{"formula": "Mn2Ge2Se3Te", "sg": "Pm, no. 6", "case": "[100] axis strained uniaxially by -2.4%", "xc": "LDA (VWN)", "net magnetic moment [μB per atom]": 1.2}
{"formula": "NdIr3B2", "sg": "P6/mmm, no. 191", "xc": "SCAN", "net magnetic moment [μB per atom]": 0.6}
{"formula": "MnI2", "case": "atomically thin sheet", "xc": "HSE06", "net magnetic moment [μB per atom]": 1.7}
{"formula": "Co", "sg": "Fd-3m, no. 227", "xc": "LDA", "net magnetic moment [μB per atom]": 1.6, "observed": "Co (hcp, P63/mmc): saturation moment per atom = 1.7 μB"}
{"formula": "murdochite-type Ni6MnO8", "sg": "Fm-3m, no. 225", "xc": "GGA-PBE", "remark": "not the ground state", "net magnetic moment [μB per atom]": 0.9}
{"formula": "MnFePt3Ni3", "sg": "P-4m2", "xc": "GGA-PBEsol", "remark": "doubtful", "net magnetic moment [μB per atom]": 1.2}
{"formula": "tetragonal PbVO3", "case": "AFM stacking of FM (001) layers", "xc": "GGA-PBE", "net magnetic moment [μB per atom]": 0.0}
{"formula": "Fe2Co2PtNi", "sg": "P4mm, no. 99", "case": "(001) in-plane biaxial strain of +2.4%, no out-of-plane cell relaxation", "xc": "GGA-PBE", "net magnetic moment [μB per atom]": 1.7}
{"formula": "Li3EuAl8", "sg": "Cmmm, no. 65", "xc": "PBE+U", "net magnetic moment [μB per atom]": 0.0}
{"formula": "KNaNiF4", "sg": "I4mm, no. 107", "xc": "GGA-PBEsol", "net magnetic moment [μB per atom]": 0.0}
{"formula": "TiReSe4", "sg": "P-6m2, no. 187", "xc": "GGA-PBEsol", "net magnetic moment [μB per atom]": 0.0}
{"formula": "Cs2MnSnTe4", "sg": "Fddd, no. 70", "case": "[010] axis strained uniaxially by +1.2%", "xc": "GGA-PBE", "net magnetic moment [μB per atom]": 0.6}
{"formula": "Ag3Fe2VO6", "sg": "C2/m, no. 12", "xc": "PBE+U", "net magnetic moment [μB per atom]": 0.0}
{"formula": "Cu2NiAl", "sg": "Fm-3m, no. 225", "case": "at the lattice parameters of Cu2NiSn", "xc": "GGA-PBEsol", "net magnetic moment [μB per atom]": 0.0}
{"formula": "VPt3SSe7", "sg": "P3m1, no. 156", "xc": "r2SCAN+D3(BJ)-ATM", "net magnetic moment [μB per atom]": 0.1}
{"formula": "MnIrSi", "sg": "Pnma, no. 62", "xc": "GGA-PBE", "net magnetic moment [μB per atom]": 1.2}
{"formula": "La2FeTiO6", "sg": "P4/mmm, no. 123", "case": "at a pressure of 3 GPa", "xc": "AM05", "net magnetic moment [μB per atom]": 0.3}
{"formula": "TaMnB4", "sg": "P6_3mc, no. 186", "case": "ferromagnetic", "xc": "r²SCAN", "net magnetic moment [μB per atom]": 0.4}
{"formula": "Zn2Fe2Ir2O9", "sg": "P-3c1", "xc": "PBE+U", "net magnetic moment [μB per atom]": 0.5}
{"formula": "HfVN2", "sg": "P4/mmm, no. 123", "xc": "GGA-PBEsol", "remark": "not the ground state", "net magnetic moment [μB per atom]": 0.3}
{"formula": "Li2FeO3", "sg": "Cmc2_1, no. 36", "case": "biaxial ε∥ = -1%, (100) plane", "xc": "PBEsol0", "net magnetic moment [μB per atom]": 0.0}
{"formula": "Fe2Co3Ni3", "sg": "Pmmm", "xc": "GGA-PBE", "net magnetic moment [μB per atom]": 1.5}
{"formula": "MnCo7", "sg": "P4/mmm, no. 123", "xc": "GGA-PBEsol", "net magnetic moment [μB per atom]": 1.3}
{"formula": "AlCoNi", "sg": "P3m1, no. 156", "case": "at the lattice parameters of FeCoNi", "xc": "revTPSS", "net magnetic moment [μB per atom]": 0.5}